First-principles data

Within DFT (PBEsol), tantalum niobium phosphide (TaNb₂P₃) (space group I4₁md) is found to have an elastic constant C44 of 112.3 GPa, a Voigt-Reuss-Hill Poisson ratio ν_VRH of 0.265, an isotropic aggregate VP of 6.652 km s⁻¹, a polycrystalline shear wave velocity of 3.764 km s⁻¹ and a Debye temperature ΘD from the average sound velocity of 499.5 K.
Within WC, niobium tungsten ruthenium carbide (NbWRuC₃) (space group Cm) is found to have an electronic DOS in a window of about ±0.2 eV centered on the Fermi energy of 0.304 states/eV per atom.